Computed values

When In$_{2}$Ga$_{2}$S$_{2}$TeSe (Pm) is calculated with r²SCAN (remark: doubtful: it relaxed to a cell whose proportions differ from the given one's by over 8%), the volume is 27 Å³/atom.
We ran rVV10 on ZrTiTe$_{4}$ (C2/m) (external pressure of 1 GPa) and found that its volume is 29 Å³/atom.
When RbKAuAs (P2$_{1}$/m) is calculated with r²SCAN+D3(BJ), the volume is 30 Å³/atom.
We ran r²SCAN on CaMnTe2O8 (C2/m) and found that its volume is 14 Å³/atom.